We ran r2SCAN on cubic potassium hexachlorostannate [Fm-3m, #225] (+2% uniaxial strain along [111]) and found that its energy relative to the unstrained cell is 0.678 meV/atom and its uniaxial stress, positive in tension is 0.503 GPa.